{"compound": "theta-Al2O3", "space_group": "C2/m", "system": "nearest-neighbor v_O–Ga_Al pair, charge +1, spin 1/2, on the Al site with 4 O at a mean 1.77 Å and the O site with 3 Al at a mean 1.83 Å, about Cs symmetry, nucleus: O with 2 Al at 1.75 to 1.87 Å and 1 Ga at 1.83 Å, 1.83 Å from the atom with the most spin, mean of 2 alike", "method": "DD-PBE0 on HSE06 geometries", "remark": "this charge is never the stable one", "Fermi contact hyperfine coupling a_iso of ¹⁷O [MHz]": -37.0, "A_dip(¹⁷O) (A∥ = A_iso + 2A_dip) [MHz]": -11.0, "¹⁷O quadrupolar coupling constant CQ [MHz]": 5.10, "∫(ρ↑ − ρ↓) dV over the atom's Voronoi cell [electrons]": 0.063}
{"compound": "Si(100)-(2×1), with one H on each dimer atom, after adding 5.1 HCl per nm²", "system": "one impact of a neutral 25 eV Ar atom, normal incidence at 0 K, aimed 0.1 Å off the highest Si, the path missing an Cl 1.1 Å above the top by 1.65 Å and a top-level Si by 0.10 Å, when the force on the projectile is largest", "method": "DFT-r2SCAN", "remark": "not checked against measurements; one trajectory, not a mean", "E_pot − E_pot(slab at rest, projectile at ∞) [eV]": 13.26}
{"compound": "one H atom on freestanding graphene with a di-vacancy", "method": "HSE06-D3(BJ) on r2SCAN+rVV10 geometries", "remark": "r2SCAN+rVV10 missed the one such barrier measured; only between two bound sites, not for getting free; leaving the opening costs more; partly strain, at r2SCAN+rVV10's lattice constant", "E_pen from the most stable site [eV]": 0.47}
{"compound": "RuTi", "space_group": "Pm-3m", "system": "vacancy-mediated niobium diffusion, Ru-substitutional, in a pair with V_Ru, rich limits at Δμi = 0 or zero vacancy formation energy, whichever is reached first, without other compounds", "method": "DFT-r2SCAN", "remark": "this method missed its lab check; a structure wasn't relaxed in its final electronic state; an upper bound; diffusion in real samples may be far faster", "diffusion activation energy at the equilibrium vacancy concentration under Ru-rich conditions [eV]": 7.05, "diffusion activation energy at the equilibrium vacancy concentration under Ti-rich conditions [eV]": 5.35}
{"compound": "gaseous SnHMe", "system": "name: hydrido(methyl)tin", "method": "binary-encounter-Bethe (BEB) theory on G0W0 levels//ωB97X-D3(BJ)", "remark": "not checked against measurements", "electron-impact TICS at 70 eV [Å²]": 8.56, "electron-impact TICS at 100 eV [Å²]": 7.85, "electron-impact TICS at 200 eV [Å²]": 5.73, "electron-impact TICS at 500 eV [Å²]": 3.15, "electron-impact TICS at 1000 eV [Å²]": 1.86}
{"compound": "single Hf atom on freestanding 1H-phase MoSe2 monolayer with both Se atoms removed from each of two neighbouring columns", "method": "rev-vdW-DF2 on r2SCAN+rVV10 geometries", "remark": "not checked against measurements; leaving the opening costs more; at its deepest site the atom has taken the place of one Mo, which it pushed off", "trans-sheet penetration energy barrier measured from the deepest adsorption or binding site [eV]": 1.20}
{"compound": "wurtzite AlN", "space_group": "P63mc", "system": "Ge on Al's site next to O on N's site, charge +1, spin 1/2, about Cs symmetry, nucleus: Al with 1 O at 1.83 Å and 3 N at 1.86 to 1.89 Å, 3.29 Å from the atom with the most spin, mean of 2 alike", "method": "DD-PBE0 on HSE06 geometries", "remark": "this charge is never the stable one; the isotropic part lacks core polarization", "²⁷Al isotropic hyperfine coupling constant [MHz]": -4.67, "²⁷Al dipolar hyperfine coupling b (A∥ = a_iso + 2b) [MHz]": 0.74}
{"compound": "gas-phase abstraction reaction Al(CH3CH(CH3)O)(CH3)2 + NH2 → Al(CH3CH(CH2)O)(CH3)2 + NH3", "method": "PBE0-D3(BJ)//ωB97X-D3(BJ)", "enthalpy change from reactants to products at 298 K [kJ/mol]": -20.5}
{"compound": "Ti2AlN", "space_group": "P6_3/mmc", "system": "bound Cl–vacancy pair, with the vacancy on the N site,, chlorine with 6 Ti in its first coordination shell", "method": "DFT-r2SCAN", "energy quantum of the softest of the three localised chlorine vibrations with the host held fixed [meV]": 46, "Cl LVM energy (middle of 3 modes, fixed host) [meV]": 51, "vibrational quantum hν of Cl in a rigid host (stiffest of three modes) [meV]": 51}
{"compound": "Si dangling bond (backed by two O and one Si) with added S near the interface of SiO2 on Si(001) (model 2)", "system": "distance from interface 1 into the amorphous SiO2: 0.9 Å", "method": "HISS", "remark": "one site in one model; a lower structure may be missing; the passivant also bonds to other atoms; includes a wider rearrangement of the stack; its rebonding leaves an atom further out short of a bond; the same calculation in HSE06 missed its lab check", "(0/-1) charge transition level above the Si VBM [eV]": 0.60}
{"compound": "MeOH adsorbed on fluorinated wurtzite ZnO(0001), with 5.6 bridging F per nm²", "system": "associative (non-dissociative) adsorption at 0.92 nm⁻²", "method": "r2SCAN+rVV10", "remark": "the slab has an unscreened polarization field; a bond of the surface opens", "net Bader charge of the adsorbate [e]": 0.05, "vacuum-level change caused by the adsorbate [eV]": -0.07}
{"compound": "HF-adsorbed aminated monoclinic HfO2(001) (5.7 HF/nm² on a surface with 3.8 bridging NH2/nm² and 3.8 bridging OH/nm²)", "system": "reaction HF(g) → HF(surface, split or whole), 1.05 nm^2 surface supercell", "method": "r2SCAN+rVV10", "remark": "not checked against measurements; a rebuilt layer, which a real surface needn't reach; the starting surface has a lower form", "average reaction energy from zero to this coverage [eV]": -1.92, "mean differential reaction energy over the coverage step from 3.8 per nm² to this coverage [eV]": -1.09}
{"compound": "Pt", "space_group": "Fm-3m", "system": "[11-2]-oriented open step edge on the (111) face, mean for Pt atoms coordinated by 9 atoms within 3.32 Å, non-reconstructed (354) vicinal with single-height steps separating terraces of width 11.1 Å", "method": "DFT-PBEsol", "displacement u⊥ from the bulk lattice site (normal to the vicinal plane, positive outwards) [Å]": -0.01, "average change from bulk in the lengths of bonds to neighboring atoms [%]": -0.7, "centre of the occupied d band (εd − EF) [eV]": -2.81}
{"compound": "interstitial K atom near the interface of a Si4O5N2 layer on Si(001)", "system": "0.3 Å into the Si from interface 2, bonded to 1 H + 2 N + 6 O at charge +1, bonded to 1 H + 2 N + 2 O + 2 Si at charge -1", "method": "DFT-r2SCAN", "remark": "one site in one model; shallow levels aren't counted; its depth differs with its charge", "charge state of lowest formation energy over the whole Si band gap [e]": 1}
{"compound": "second transition state in the aqueous cleavage of the Si-Si bond of SiH(SiH3)(OH)-SiH3 (a cluster model of silicon) by OH⁻ with N(CH3)4⁺", "system": "3 further explicit waters, etchant at 1 mol/L, its parts already together, associative path; at this point: Si-Si breaks", "method": "B3LYP-D4/C-PCM", "length of the Si–Si bond to the leaving group [Å]": 3.057, "imag. freq. (abs. value) [1/cm]": 50}
{"compound": "intermediate of the aqueous Ge(OH)3-OGe(OH)3 + OH⁻ reaction (Ge–O cleavage, GeO2 cluster model)", "system": "6 further explicit waters, etchant at 1 mol/L, associative path; at this point: adduct", "method": "ωB97M-V/SMD//B3LYP-D4", "Ge-O Wiberg bond order (bond to the leaving group)": 0.62, "IAO net charge q(Ge) of the central atom [e]": 1.70, "intrinsic atomic orbital (IAO) charge of the departing oxygen [e]": -0.94}